Computed values

crystal  symmetry  system  functional  remark  formation energy [eV per atom]
TaVN2  Imm2  -  SevenNet-l3i5 (machine-learned potential)  -  -1.08
GeS2Sb2Te2  R3m  two-dimensional crystal, layer number N = 1  rSCAN  doubtful: it includes the strain energy of another functional's geometry  -0.13